{"compound": "α-GaN", "system": "Mn-for-Ga substitution (Mn_Ga), charge +1, spin 3/2, about Cs symmetry, nucleus: Ga with 4 N at 1.93 to 2.02 Å, 3.18 Å from the atom with the most spin", "method": "HSE06 hybrid DFT", "remark": "the isotropic part lacks core polarization", "principal value of A(⁶⁹Ga) closest to zero [MHz]": 18.7, "⁶⁹Ga principal hyperfine coupling constant (second largest in magnitude) [MHz]": 18.9, "largest-magnitude principal value of the ⁶⁹Ga hyperfine tensor [MHz]": 21.8}